DFT results

According to DFT (r2SCAN), Ga$_2$SbBi in I-42d has a shear modulus (Hill average) of 29.32 GPa, a Young's modulus (Hill average) of 73.00 GPa, an elastic constant C11 of 75.33 GPa, an elastic constant C12 of 33.38 GPa, an elastic constant C13 of 33.97 GPa and an elastic constant C33 of 75.59 GPa.